Calculated properties

[r²SCAN ΔSCF on r²SCAN+rVV10 geometries] bare (110) face of In₀.₅Ga₀.₅As, F atom (in F3S, which has no bond to the surface; bonded to S; F-S 1.58 Å) of reacted SF6 (split into F3S (with no bond to the surface), F (on In), F (on As) and F (on Ga)), at a coverage of 0.69/nm² (remark: not checked against measurements; the alloy is an ordered stand-in; other products may be lower): F 1s binding-energy shift excluding final-state relaxation, relative to F bound to S in gaseous SF₆ = 0.22 eV
[r²SCAN ΔSCF on r²SCAN+rVV10 geometries] bare β-Ga₂O₃ (010) surface, F atom (bonded to Mo; F-Mo 1.81 Å; one of 2 alike) of intact adsorbed MoF6, at a coverage of 0.73/nm² (remark: not checked against measurements; the surface is metastable, as it has a lower form; partly dissociated, with a bond stretched by over 18%; at best metastable, as a reacted form is lower; a bond of the surface opens): F 1s binding-energy shift excluding final-state relaxation, relative to F bound to Mo in gaseous MoF₆ = -0.72 eV
[r²SCAN ΔSCF on r²SCAN+rVV10 geometries] bare a-Al₂O₃ surface, F atom (in F5W; bonded to W, and to Al of the surface; F-W 2.12 Å, F-surface Al 1.78 Å) of reacted WF6 (split into F5W (on Al and O) and F (on Al)), at a coverage of 0.90/nm² (remark: not checked against measurements; one small patch, and a learned potential made the glass; other products may be lower): F 1s binding-energy shift excluding final-state relaxation, relative to F bound to W in gaseous WF₆ = -0.16 eV